DFT results

- cubic C (carbon) (space group No. 227), substitutional La (La(C)), charge state q = 0, spin S = 1/2, defect density 1×10²⁰ cm⁻³: HSE06 (partly with r2SCAN force constants) + T-matrix and Boltzmann transport (remark: the same calculation in r2SCAN missed its lab check; leaves out scattering by the defect's spin or reorientation; rough, as its electronic state depends on the k-points; the force constants are rough) reduction of the lattice thermal conductivity at 300 K 85 %, added thermal resistivity at 300 K 2.2 m K/kW